| compound | symmetry | case | functional | remark | result |
|---|---|---|---|---|---|
| PtCu4Al2 | R3m | -1.6% uniaxial strain along [0001] | DFT (PBEsol) | - | DOS near E_F (about ±0.2 eV) 0.329 states/eV per atom; total energy per atom referenced to zero strain 1.975 meV per atom; uniaxial stress (tension positive) -3.048 GPa |
| heazlewoodite (trinickel disulphide) | - | -2.4% uniaxial strain along [11-20] | PET-OMAD-S (machine-learned potential) | - | total energy per atom referenced to zero strain 3.633 meV per atom; uniaxial stress (tension positive) -3.808 GPa |
| ordered WS0.25Se1.75 | P3m1 | -1% uniaxial strain along [11-20] | PBE+D3(BJ) | doubtful | electron effective mass m* 0.49 m_e |
| ordered Ge0.625Si0.375 | R3m | +2.25% uniaxial strain along [0001] | DFT (PBEsol) | - | average volume per atom 22 Å3/atom |